Simulation summary

WC gives a Se substitutional on Cl (2-fold site) in NbCl3I (C2/m, No. 12) (1 in 18) a total spin magnetic moment of the cell of 1 Bohr magnetons and a largest single-site spin moment (m_max) of 0.459 Bohr magnetons. PBEsol predicts that the neutral Pt vacancy (next to 7 Co, 1 Ni and 4 Pt) in Co5Pt6Ni (Immm, No. 71) (36-atom cell) (remark: doubtful) has a total spin magnetic moment of the cell of 35.9 Bohr magnetons. PBEsol gives a W substitutional on Co in Mn2CoAl (F-43m, No. 216) (12.5% W) (remark: doubtful) a total spin magnetic moment of the cell of 13.09 Bohr magnetons and a largest single-site spin moment (m_max) of 2.467 Bohr magnetons. r2SCAN predicts that a Sc substitutional on Ti in Ca4TiN4 (P-1, No. 2) (1 in 4) has a total spin magnetic moment of the cell of 0.999 Bohr magnetons and a largest single-site spin moment (m_max) of 0.200 Bohr magnetons.